Simulation summary

gaseous Al(acac) (name: (acetylacetonato)aluminium) was studied in ωB97M-V//ωB97X-D3(BJ), where its cation relaxation energy (E$_{relaxed}$ − E$_{neutral}$ geometry) equals -0.50 eV and its energy change on structural relaxation of the anion after vertical electron attachment equals -0.30 eV.
CH3N(CH3)CH2C(CH3)O adsorbed on Al-terminated θ-CuAl2(001) was studied in detailed balance with unit sticking on optB88-vdW//rev-vdW-DF2 (remark: the same calculation in rev-vdW-DF2 missed its lab check on binding energies), where its log₁₀ of the desorption rate coefficient in s⁻¹ at 200 °C equals -11.5, its log₁₀ of the desorption rate coefficient in s⁻¹ at 300 °C equals -6.0 and its log₁₀ of the desorption rate coefficient in s⁻¹ at 400 °C equals -2.1.
a-HfO$_2$/a-InGaZn$_4$O$_7$ interface with a nearby oxygen vacancy (6.7 angstroms inside the InGaZn$_4$O$_7$ (amorphous) from interface 1) was studied in hybrid DFT (HSE06) (remark: one site in one model; one charge is only metastable; a lower structure may be missing; this method missed its lab check), where its thermodynamic charge-state transition energy (+2/+1) measured from the valence band top of amorphous InGaZn$_4$O$_7$ equals 4.13 eV.
an extra Zr atom in amorphous Ti37Al27C36 (relaxed from the largest voids, mean over sites) was studied in DFT (r2SCAN) (remark: a learned potential made the glass), where its μ(Zr) at the saddle point, lowest-barrier hop equals 0.0 μB and its distance between Zr and the closest neighboring atom at the saddle point of the lowest-barrier jump equals 2.35 Å.
Within r2SCAN+rVV10, cerium-doped HfO$_2$ in the polar Pca2_1 phase, Ce on 6.25% of cation sites ((111)-oriented film, ε = 0% (biaxial), one Hf$_{30}$Ce$_2$O$_{64}$ special quasirandom structure, monodomain, x1 along the long cell axis, x3 along P referenced to fluorite) (remark: not checked against measurements) is found to have an elastic constant C$_{44}$ of 95 GPa, an elastic constant C$_{55}$ of 93 GPa and an elastic constant C$_{66}$ of 133 GPa.
Within DFT (r2SCAN), an O atom (bonded to 2 In and 2 Ga at 1.89 to 2.25 Å) in amorphous InGaZnO$_4$ generated with a cooling rate of 270 K/ps (non-defective cell, melt-quench realization 2) (remark: such values missed their lab check; a learned potential made the glass) is found to have a ¹⁷O C_Q of 2.84 MHz and an asymmetry parameter of the nuclear quadrupole interaction of 0.24.
Within r2SCAN-D4//ωB97X-D3(BJ), the gas-phase dissociative ionization e⁻ + HMe-amd → Me-amd + H⁺ + 2 e⁻ (parent molecule: N,N'-dimethylacetamidine) is found to have an E$_{th}$ (thermochemical, 0 K) of 17.41 eV.
an isolated Mo adatom at an Zn-alloyed close-packed step edge on Mo(110) (Zn in alternate edge sites) was studied in r2SCAN+rVV10 (remark: the adatom is metastable, as it's lower once it enters or rearranges the surface; the slab's magnetism may be an artefact; the added element's arrangement is assumed), where its shortest distance to an Mo atom at the bottom of the step equals 2.37 Å, its Bader charge at the foot of the step equals -0.12 e and its size of the Hirshfeld local spin moment at the step foot equals 0.01 μB.
scission of chemisorbed SiCl$_2$CH$_3$ into adsorbed CH$_3$ and adsorbed SiCl$_2$ on CsCl-type RuSi(110) with Ru/Si termination was studied in r2SCAN+rVV10//rev-vdW-DF2 (remark: not checked against measurements), where its surface reaction energy ΔE, each adsorbate in its own cell equals 0.93 eV.
Within RPBE//r2SCAN+rVV10, the ligand transfer F* + SiCl3(CH3) → Cl* + SiFCl2(CH3), which hands Cl to a top Al atom (originally bonded to 3 O and 3 F) on (0001) surface of fluorinated α-Al$_2$O$_3$, 15.3 F atoms/nm² (1.37 nm² supercell) (remark: not checked against measurements; a surface atom is also pulled from its site) is found to have an energy of the adsorbed product state with respect to the separated reactants of 1.70 eV.
The reaction O-H* + AlMe2(OiPr) → O-AlMe(OiPr)* + CH4 (AlMe2(OiPr) = isopropoxodimethylaluminium) at a full inhibitor layer of (dimethylamino)trimethylsilane (bound by SiMe3(NMe2) + H* → SiC3H9* + C2H7N; 2.8 per nm²) on amorphous SiO$_2$ with 4.1×10¹⁴ OH/cm² (surface cell area 1.45 nm²) was studied in r2SCAN+rVV10 (remark: one patch of a glass that a learned potential made; the slab has a lower form), where its Bader net atomic charge of the reacting O at the saddle point equals -1.56 e, its Bader net atomic charge of the reacting H at the saddle point equals 0.54 e, its Bader net atomic charge of the reacting Al at the saddle point equals 2.50 e and its Bader net atomic charge of the reacting C at the saddle point equals -0.64 e.
Within ωB97M-V/SMD//B3LYP-D4, the reaction of H$_3$PO$_4$ with Si(OH)$_2$F–OSiH$_3$ (model compound for SiO$_2$) that cleaves the Si–O linkage in aqueous solution (explicit solvation by 3 further H2O, 1 mol dm⁻³ etchant, associative mechanism as an alternative to the lowest route found) (remark: this method missed its lab check) is found to have a Δ‡G at 25 °C (greatest increase from the reactants or any preceding local minimum) of 72.9 kJ/mol.